| formula | symmetry | system | theory | result |
|---|---|---|---|---|
| Sn5Ge11 | Cm | - | MS2 | electronic density of states near the Fermi level (within about 0.4 eV) 0.083 states/eV per atom |
| Rh3Co4 | #44 | - | PBEsol | electronic density of states near the Fermi level (within about 0.4 eV) 1.431 states/eV per atom; spin polarisation in the vicinity of the Fermi level -15.92 %; largest local magnetic moment (spin contribution) 1.730 μB |
| Ti2Te3 | #148 | Te_Ti^{0} defect (7-fold site), 30-atom cell | r²SCAN | electronic density of states near the Fermi level (within about 0.4 eV) 0.756 states/eV per atom |
| TaPd2 | Immm | - | r²SCAN+SOC | electronic density of states near the Fermi level (within about 0.4 eV) 0.555 states/eV per atom |
| LaIr2Al3 | #63 | Ir_Al^{0} defect (9-fold site), 24-atom cell | PBEsol | electronic density of states near the Fermi level (within about 0.4 eV) 0.531 states/eV per atom |
| Ti2Co4Al3 | #164 | Sn_Al defect (14-fold site), 1 in 12 | r²SCAN | electronic density of states near the Fermi level (within about 0.4 eV) 0.415 states/eV per atom; spin polarisation in the vicinity of the Fermi level 29.04 %; total magnetization of the cell 16.49 μB; largest local magnetic moment (spin contribution) 1.357 μB |
| Hf2RuSi2 | #12 | - | r²SCAN | electronic density of states near the Fermi level (within about 0.4 eV) 0.439 states/eV per atom |
| Y2TeSe | P63/mmc | I substituting for Se, 1 in 8 | r²SCAN | electronic density of states near the Fermi level (within about 0.4 eV) 0.405 states/eV per atom |